Calculated properties

formula	system	theory	remark	result
Σ11 (113)[1-10] symmetric tilt grain boundary in L12 Al3Sc	-	DFT (PBEsol)	not checked against measurements	separation energy 2.74 J/m2
Σ7 (111) twist grain boundary in fluorite CoSi2	-	RPBE	not checked against measurements; may include another fault beside the boundary; a lower structure may exist	separation energy 1.72 J/m2
CsCl-type RuSi(110) / O (3.3 atoms/nm²) / CsCl-type RuSi(110) stack	lower layer first, close-packed rows parallel	RPBE	the same calculation in r2SCAN missed its lab check; an idealized interface; the parted faces rebuild; a lower structure may exist	separation energy per unit area at the weakest plane 2.58 J/m2
the Σ5 (001) twist grain boundary in fluorite NiSi2	-	DFT (PBEsol)	not checked against measurements; a lower structure may exist	separation energy 2.71 J/m2
the Σ79 (11 1 6)[11-2] symmetric tilt grain boundary in bcc Ta	-	DFT (PBEsol)	not checked against measurements	separation energy 4.08 J/m2
the Σ57 (227)[1-10] symmetric tilt grain boundary in fcc Cu	-	r2SCAN meta-GGA	not checked against measurements; a lower structure may exist	separation energy 3.12 J/m2
Σ = 21 (541) symmetrical tilt boundary about [1̄11] in f.c.c. iridium	-	DFT (PBEsol)	not checked against measurements; the work of separation may be too high; may not be converged	separation energy 4.72 J/m2
fcc Rh(001)/Cl (6.9 atoms/nm²)/fcc Rh(001) interface	lower layer first, close-packed rows parallel	r2SCAN meta-GGA	this method missed its lab check; an idealized interface; the parted faces rebuild; it has moments that may be an artifact	separation energy per unit area at the weakest plane 1.45 J/m2
CsCl-type RuAl(110) / H (7.9 atoms/nm²) / CsCl-type RuAl(110) stack	lower layer first, close-packed rows parallel	DFT (PBEsol)	the same calculation in r2SCAN missed its lab check; an idealized interface	separation energy per unit area at the weakest plane 3.69 J/m2
Σ83 (735)[11-2] symmetric tilt grain boundary in rock-salt HfN	-	r2SCAN meta-GGA	not checked against measurements	separation energy 3.11 J/m2
Σ97 (5 5 12)[1-10] symmetric tilt grain boundary in bcc Mo	-	RPBE	not checked against measurements	separation energy 4.17 J/m2
Σ37 (610)[001] symmetric tilt grain boundary in fcc Al	-	DFT (PBEsol)	not checked against measurements	separation energy 1.75 J/m2